First-principles data

According to r2SCAN+rVV10, AlMe2Cl adsorbed on fluorinated monoclinic HfO2(001), with 7.6 bridging F per nm² (coverage 0.95 per nm², intact) (remark: one of several forms of this termination; the surface is metastable, as it has a lower form) has a shortest adsorbate–surface Cl–Hf distance of 2.60 Å, a shortest adsorbate–surface Al–O distance of 1.86 Å, a largest adsorption-induced change in Al-Cl bond length of 0.206 Å and a largest adsorption-induced change in Al-C bond length of 0.015 Å.